Computed values

Calculations on the band of the rock of CH3 bonded to N (mixed with the antisymmetric deformation of CH3 bonded to N; N-C stretch of CH3 bonded to N; the highest in wavenumber of 3 such; one mode per cell) at the reacting site after the step O-Hf(C5H5)(NMe2)2* → O-HfH(C5H5)(NMe2)* + MeN=CH2 (earlier: HfCp(NMe2)3 binds at O-H and loses NMe2 as HNMe2) on α-cristobalite SiO2(101) with 4.9 single silanols per nm² (1.6 nm² cell) with GGA-PBEsol (remark: not checked against measurements; the product may have lower forms) yield an IR intensity per cell from the dynamic dipole normal to the surface of 13 km/mol.
With GGA-PBEsol, we obtain for the band of the antisymmetric Si-N stretch of NH bonded to two Si (one mode per cell) on amorphous Si3N4 with 4.3 NH2 and 4.3 NH per nm² (1.2 nm² cell) (remark: not checked against measurements; one small patch, and a learned potential made the glass) an IR intensity per cell from the dynamic dipole normal to the surface of 0.6 km/mol.
With GGA-PBEsol, we obtain for the band of the Si-Si stretch of Si bonded to three C and Si (mixed with the motion of the slab's own bonds; one mode per cell) at the reacting site after the step Si-H* + SiMe3Cl → Si-SiMe3* + HCl on Si(100)-(2×1), with one H on each dimer atom (1.2 nm² cell) (remark: not checked against measurements; the product may have lower forms; less sure, as it couples to atoms that were held; rough, from few k-points) an absolute IR intensity A per cell (E ∥ surface, both directions summed) of 4.7 km/mol.
Calculations on the band of the bend of OH bonded to two Al and Hf (the lower in wavenumber of 2 such; 2 modes per cell) at the reacting site before the step O-H* + O-HfCl3* → (O)2HfCl2* + HCl (earlier: HfCl4 binds at O-H and loses Cl as HCl) on hydroxylated α-Al2O3(0001), with 15.3 bridging OH per nm² (1.4 nm² cell) with GGA-PBEsol (remark: not checked against measurements) yield an IR intensity per cell from the dynamic dipole normal to the surface of 8.7 km/mol.
With r2SCAN+rVV10, we obtain for the band of the skeletal bend at N bonded to two C, Hf and Si (mixed with the skeletal bend at Si bonded to two C, N and O; one mode per cell) at the reacting site after the step O-H* + SiMe2(NMe2)2 → O-SiMe2(NMe2)* + HNMe2 on hydroxyl-terminated monoclinic HfO2(-111) with 2.3 terminal and 2.3 bridged OH per nm² (1.3 nm² per periodic cell) (remark: not checked against measurements; the product may have lower forms) an IR intensity per cell from the dynamic dipole normal to the surface of 0.0 km/mol.
Calculations on the band of the bend of OH bonded to three Zn (the lower in wavenumber of 2 such; one mode per cell) at the reacting site before the step O-H* + MoO2Cl2 → O-MoO2Cl* + HCl on hydroxylated wurtzite ZnO(0001), with 5.6 bridging OH per nm² (1.1 nm² cell) with r2SCAN+rVV10 (remark: not checked against measurements; the slab has an unscreened polarization field; less sure, as it couples to atoms that were held) yield an IR intensity per cell from the dynamic dipole normal to the surface of 0.0 km/mol.
With GGA-PBEsol, we obtain for the band of the Mo-O stretch of O bonded to Mo and Ru (one mode per cell) at the reacting site after the step MoO2Cl2 → MoOCl2* + O* on Ru(0001) (clean) (1.0 nm² per periodic cell) (remark: not checked against measurements; the product may have lower forms) an IR intensity per cell from the dynamic dipole normal to the surface of 0.6 km/mol.
Calculations on the band of the rock of GeH3 bonded to Si (mixed with the motion of the slab's own bonds; 4 modes per cell) at the reacting site after the step Ge2H6(g) → GeH3* + GeH3* (at the two atoms of one dimer (bare Si and bare Si)) on otherwise H-covered Si0.25Ge0.75(001)-2×1 (2.5 nm² cell) with GGA-PBEsol (remark: not checked against measurements; the product may have lower forms; rough, from few k-points) yield an absolute IR intensity A per cell (E ∥ surface, both directions summed) of 45 km/mol.
Calculations on the band of the bend of OH bonded to Ge and Hf (the higher in wavenumber of 2 such; one mode per cell) at the reacting site after the step O-H* + HfCl4 → O-HfCl3* + HCl on Ge(100)-(2×1) with coadsorbed OH and H (one pair per dimer, all OH along one edge of the dimer row) (1.3 nm² per periodic cell) with r2SCAN+rVV10 (remark: not checked against measurements; this method's intensities are noisy on Si and Ge, and weak ones by twofold or more; the product may have lower forms) yield an IR intensity per cell from the dynamic dipole normal to the surface of 67 km/mol.
With GGA-PBEsol, we obtain for the band of the Cu-S stretch of S bonded to C and two Cu (mixed with the skeletal bend at S bonded to C and two Cu; skeletal bend at CH2 bonded to C and S; one mode per cell) at the reacting site after the step EtSH → SEt* + H* (EtSH dissociates at a bond to H) on bare Cu(111) (0.9 nm² cell) (remark: not checked against measurements; the product may have lower forms) an IR intensity per cell from the dynamic dipole normal to the surface of 1.2 km/mol.
With GGA-PBEsol, we obtain for the band of the symmetric N-H stretch of weakly hydrogen-bonded NH2 bonded to Al and Hf (one mode per cell) at the reacting site after the step N-H* + Hf(NEtMe)4 → N-Hf(NEtMe)3* + HNEtMe on (NH2 + H)/AlN(10-10) at full coverage (one NH2 atop each surface Al, one H atop each surface N) (0.9 nm² per periodic cell) (remark: not checked against measurements; the product may have lower forms; rough, from few k-points) an absolute IR intensity A per cell (E ∥ surface, both directions summed) of 140 km/mol.
With GGA-PBEsol, we obtain for the band of the bend of CH bonded to three C (mixed with the motion of the slab's own bonds; 10 modes per cell) at the reacting site before the step C-H* + MoO2Cl2 → C-MoO2Cl* + HCl on diamond(111) with each topmost C atom bonded to one H atom (0.9 nm² per periodic cell) (remark: not checked against measurements) an IR intensity per cell from the dynamic dipole normal to the surface of 0.0 km/mol.